DFT results

AuCs₅AsP (R3̄m, rhombohedral) (R3̄m configuration, 100% heteroatomic pairs) was studied in HSE06, where its total-energy difference E − E(ordered R3m) equals -0.002 meV per atom. Mo3WSe8 (Cm) was studied in MACE-MPA-0+D3(BJ) (machine-learned potential), where its total-energy difference E − E(ordered R3m) equals 0.108 meV per atom. Within HSE06+D3(BJ), Bi3InS6 (R-3m) (R-3m order with 17% unlike pairs) (remark: doubtful: it includes the strain energy of another functional's geometry) is found to have a total-energy difference E − E(ordered R3m) of 2.277 meV per atom. TaRb₃SeTe₃ (Cm, monoclinic) (Cm configuration, 47% heteroatomic pairs) was studied in HSE06 (remark: doubtful: the cells may differ in a second way, such as a distortion that only some of them made, so their differences needn't come from the stated change), where its total-energy difference E − E(ordered R3m) equals 3.289 meV per atom.